* association complex formed by SnCl2 and AlH(CH3)2 in the gas phase before they exchange ligands to yield SnHCl and Al(CH3)2Cl, singlet: ωB97X-D3(BJ) entropy difference ΔS vs. free reactants (298 K, 1 bar) -174.6 J/(mol K), Sn–C distance for the extra bond between the two reactants 2.47 angstrom, Sn–C Mayer BO (additional inter-reactant bond) 0.53, Σq_Hirshfeld (atoms of reactant 1) 0.03 e
* the reactant complex of the gas-phase protolysis Al(C2H5)(CH3O)2 + CH3OH → Al(CH3O)3 + C2H6, singlet: ωB97X-D3(BJ) entropy difference ΔS vs. free reactants (298 K, 1 bar) -161.4 J/(mol K), Σq_Hirshfeld (atoms of reactant 1) -0.28 e
* the product complex of the gas-phase ligand exchange PtF6 + SiCl4 → PtClF5 + SiCl3F, triplet: ωB97X-D3(BJ) entropy difference ΔS vs. free reactants (298 K, 1 bar) -122.5 J/(mol K), Σq_Hirshfeld (atoms of reactant 1) -0.50 e, sum of atomic spin populations over the first reactant 1.04